Within LDA, the AuCuSn2(11-20) surface (P-3m1) (6.5 Å film) is found to have a density of states within about 0.2 eV of the Fermi level of 0.638 states/eV per atom.
A (111)-oriented slab of RuGe2 (about 14 Å thick, with Ir for the outermost Ge) was studied in LDA (VWN), where its density of states within about 0.2 eV of the Fermi level equals 0.891 states/eV per atom.
Within LDA, the (010) surface of GeSiC (C2/m) (5.1 Å film) is found to have a density of states within about 0.2 eV of the Fermi level of 0.421 states/eV per atom.
PdNiSi (P3m1) was studied in PBEsol, where its density of states within about 0.2 eV of the Fermi level equals 0.499 states/eV per atom.
Within PBE, rammelsbergite (NiAs2) (Pnnm) is found to have a density of states within about 0.2 eV of the Fermi level of 0.426 states/eV per atom.
Within PBEsol, the W2MoSi6(001) surface (Fmmm) (20.4 Å film) is found to have a density of states within about 0.2 eV of the Fermi level of 0.305 states/eV per atom.
The (110) surface of PtPd (I41/amd) (5.6 Å film) was studied in rev-vdW-DF2, where its density of states within about 0.2 eV of the Fermi level equals 2.306 states/eV per atom.
Within PBE, the MoIr3(111) surface (Pm-3m) (6.7 Å film) is found to have a density of states within about 0.2 eV of the Fermi level of 0.672 states/eV per atom.
Within PBE, the W2Mo(110) surface (Cmme) (3.8 Å film) is found to have a density of states within about 0.2 eV of the Fermi level of 1.051 states/eV per atom.
the Al3Ag(111) surface (Pm-3m) (14.1 Å film) was studied in RPBE (remark: doubtful), where its density of states within about 0.2 eV of the Fermi level equals 0.430 states/eV per atom.
Within PBEsol, the MgCuAs(001) surface (P4/nmm) (6.2 Å film) (remark: doubtful) is found to have a density of states within about 0.2 eV of the Fermi level of 0.061 states/eV per atom.
Within LDA, the (11-20) surface of AlB2-type VB2 (P6/mmm) (9.0 Å film) is found to have a density of states within about 0.2 eV of the Fermi level of 0.445 states/eV per atom.
the WTi5C6(100) surface (C2/m) (12.8 Å film) was studied in r2SCAN, where its density of states within about 0.2 eV of the Fermi level equals 0.210 states/eV per atom.
Within PBE, AgCuS2 (P2_1/c) is found to have a density of states within about 0.2 eV of the Fermi level of 0.394 states/eV per atom.
Au2Ge2Te5 (P-3m1) was studied in PBE (remark: doubtful), where its density of states within about 0.2 eV of the Fermi level equals 0.415 states/eV per atom.
Within r²SCAN+SOC, the (10-10) surface of Zr2NbC2N (P-3m1) (5.6 Å film) is found to have a density of states within about 0.2 eV of the Fermi level of 0.596 states/eV per atom.
Within PBE, the Al2Ru(110) surface (Fm-3m) (12.2 Å film) is found to have a density of states within about 0.2 eV of the Fermi level of 0.431 states/eV per atom.
Sr2Ag2AsPb (P-6m2) was studied in PBE+D3(BJ), where its density of states within about 0.2 eV of the Fermi level equals 0.452 states/eV per atom.
Within PBEsol, a free-standing 2D crystal of CrSeTe (P3m1) (1 layer) is found to have a density of states within about 0.2 eV of the Fermi level of 0.547 states/eV per atom, a spin polarisation near the Fermi level of 64.85 % and a largest spin moment on one atom of 2.457 μB.
Within r2SCAN, the (001) surface of MoRuNi (C2/m) (12.0 Å film) is found to have a density of states within about 0.2 eV of the Fermi level of 1.032 states/eV per atom.
the HfVSi4(010) surface (Amm2) (5.4 Å film) was studied in vdW-DF-C09, where its density of states within about 0.2 eV of the Fermi level equals 0.709 states/eV per atom.
Within r²SCAN+rVV10, the (11-20) surface of WC-type NbN (P-6m2) (10.3 Å film) is found to have a density of states within about 0.2 eV of the Fermi level of 0.424 states/eV per atom.
the PdCoO2 delafossite(11-20) surface (5.6 Å film) was studied in r2SCAN, where its density of states within about 0.2 eV of the Fermi level equals 0.438 states/eV per atom.
Within LDA, the orthorhombic PtSi(010) surface (Pnma) (7.3 Å film) is found to have a density of states within about 0.2 eV of the Fermi level of 0.385 states/eV per atom.
the C49 TiSi2(001) surface (8.8 Å film) was studied in optB88-vdW, where its density of states within about 0.2 eV of the Fermi level equals 0.336 states/eV per atom.
A free-standing 2D crystal of HfZrSe2Te2 (P2/m) (2 layers) was studied in rVV10, where its density of states within about 0.2 eV of the Fermi level equals 0.143 states/eV per atom.
Within r2SCAN, YTaGa6 (I4mm) is found to have a density of states within about 0.2 eV of the Fermi level of 0.296 states/eV per atom.
the γ-TiAl(110) surface (6.0 Å film) was studied in LDA, where its density of states within about 0.2 eV of the Fermi level equals 1.179 states/eV per atom.
the 1T-RhTe2(10-10) surface (P-3m1) (13.5 Å film) was studied in PBE (remark: doubtful), where its density of states within about 0.2 eV of the Fermi level equals 0.559 states/eV per atom.
TiW4 (R-3m) was studied in revPBE, where its density of states within about 0.2 eV of the Fermi level equals 0.459 states/eV per atom.
the Cu3Au-type ScIr3(111) surface (6.7 Å film) was studied in PBEsol, where its density of states within about 0.2 eV of the Fermi level equals 0.976 states/eV per atom.
the bcc Fe(111) surface (6.5 Å film) was studied in PBE, where its density of states within about 0.2 eV of the Fermi level equals 1.141 states/eV per atom, its spin polarisation near the Fermi level equals -19.53 % and its largest spin moment on one atom equals 2.849 μB.